crystal, case, method, remark, I_IR per cell (E ⊥ surface) [km/mol]
otherwise H-passivated Si(001)-(2×1) surface, "band of the Ge-Si stretch of SiH3 bonded to Ge (mixed with the motion of the slab's own bonds; one mode per cell) at the reacting site after the step Si2H6(g) → SiH3* + SiH3* (at neighbouring atoms of two dimers in one row (bare Si and bare Ge)), 2.4 nm² supercell", PBEsol, "not checked against measurements; the product may have lower forms; less sure, as it couples to atoms that were held", 0.0
amorphous SiO₂ surface model (OH coverage = 4.1 nm⁻²), "band of the bend of OH bonded to Si (the 3rd highest in wavenumber of 3 such; 4 modes per cell) at the reacting site before the step O-H* + SiMe3Cl → O-SiMe3* + HCl, 1.5 nm² supercell", rev-vdW-DF2, "not checked against measurements; one small patch, and a learned potential made the glass", 140
"β-Si₃N₄(0001) (NH₂: 6.0 nm⁻², NH: 6.0 nm⁻²)", "band of the rock of NH2 bonded to Si (one mode per cell) at the reacting site after the step N-H* + SiH3(NiPr2) → N-SiH3* + HNiPr2, 1.5 nm² supercell", rev-vdW-DF2, "not checked against measurements; the product may have lower forms; less sure, as it couples to atoms that were held", 0.1